an O vacancy near the interface of Al2O3 on Al0.25Ga0.75N(0001) (3.2 Å into the amorphous Al2O3 from interface 2, the N face, (000-1), of Al0.25Ga0.75N against Al2O3, at a site bonded to 3 Al) was studied in HISS (remark: one site in one model; shallow levels aren't counted; includes a wider rearrangement of the stack; a lower structure may be missing), where its stable charge with the Fermi level at the VBM of Al0.25Ga0.75N equals 2 e and its stable charge with the Fermi level at the CBM of Al0.25Ga0.75N equals 0.00 e.